Calculated properties

magnesium cobaltite (space group P2/m) was studied in r2SCAN meta-GGA, where its B$_0$ equals 177 GPa. Within r2SCAN meta-GGA, ZrAuTl (space group F$\bar{4}$3m) is found to have a B$_0$ of 114 GPa. Within r2SCAN+U, Li$_3$Cu$_3$Mg$_{15}$Ni$_{16}$TaO$_{38}$ (space group R3) is found to have a B$_0$ of 177 GPa. Si$_{13}$C$_{12}$N (space group R3) was studied in r2SCAN meta-GGA, where its B$_0$ equals 230 GPa. In$_3$Ga$_4$ (space group Pbcm) was studied in r2SCAN meta-GGA, where its B$_0$ equals 48 GPa. Within r2SCAN+rVV10, Tm$_3$As$_2$S$_3$ (space group I4/mmm) is found to have a B$_0$ of 91 GPa. Within r2SCAN+rVV10, RbTlS$_2$ (space group R$\bar{3}$m) is found to have a B$_0$ of 45 GPa. Within r2SCAN+rVV10, Tl2ReTcS4 (space group P1) is found to have a B$_0$ of 38 GPa. Within r2SCAN meta-GGA, Zr3NbNi2 (space group Fd-3m) is found to have a B$_0$ of 137 GPa. Within r2SCAN meta-GGA, Ca$_3$MgNi$_8$O$_{16}$ (space group Pm) is found to have a B$_0$ of 190 GPa. CsSbCl$_3$ (space group Pm$\bar{3}$m) was studied in r2SCAN+rVV10, where its B$_0$ equals 31 GPa. Within r2SCAN+rVV10, WBSe$_3$ (space group P3m1) is found to have a B$_0$ of 51 GPa. Within r2SCAN meta-GGA, Re$_2$Os$_4$Ir (space group P6$_3$/mmc) is found to have a B$_0$ of 414 GPa. Within r2SCAN meta-GGA, CaScAsF$_2$ (space group P3m1) is found to have a B$_0$ of 79 GPa. BaCdTe$_2$ (space group P3m1) was studied in r2SCAN+rVV10, where its B$_0$ equals 32 GPa. Zr$_2$N$_2$S (space group P$\bar{3}$m1) was studied in r2SCAN+rVV10, where its B$_0$ equals 172 GPa.